{"formula": "NbSnS4", "sg": "P2/m, No. 10", "case": "2D slab, 1 layer", "xc": "PBE+D3(BJ)", "density of states within about 0.2 eV of the Fermi level [states/eV per atom]": 0.443}
{"formula": "AlIn2GaAsP3", "sg": "Cm, No. 8", "xc": "PBEsol+D3(BJ)", "energy of mixing from AlIn2GaAs4 and AlIn2GaP4 in the P-42m structure [meV/atom]": 4.263}
{"formula": "InAl2P2As", "sg": "P3m1, No. 156", "case": "(11-20) slab, 10.0 Å film", "xc": "PBE0@PBE", "theoretical band gap [eV]": 2.28}
{"formula": "NaAg3Li4S4", "sg": "P-43m", "xc": "MS2", "theoretical widest gap near the Fermi level [eV]": 1.299, "theoretical gap between filled and empty levels [eV]": 1.299}
{"formula": "Cu", "xc": "DFT-PBEsol", "density of states within about 0.2 eV of the Fermi level [states/eV per atom]": 0.298, "mean Fermi velocity [10⁵ m/s]": 10.94}
{"formula": "spinel ZnIn2O4", "sg": "Fd-3m", "xc": "DFT-PBE", "lattice constant a [Å]": 9.054, "density [g/cm³]": 6.425, "mean distance to the nearest neighbour [Å]": 2.100, "mean distance from Zn to its 4 nearest neighbours [Å]": 2.057}
{"formula": "Ge5SSeTe3", "sg": "Cm, No. 8", "xc": "DFT-PBE", "lattice constant a [Å]": 7.523, "lattice constant b [Å]": 4.100, "lattice constant c [Å]": 16.77, "density [g/cm³]": 5.539, "mean distance to the nearest neighbour [Å]": 2.688, "β of the conventional cell [°]": 96.54}
{"formula": "SrCaH4", "case": "thin film exposing the (010) face, about 14 Å thick (on the ordered crystal's own axes)", "xc": "hybrid DFT (HSE06)", "theoretical band gap [eV]": 3.50}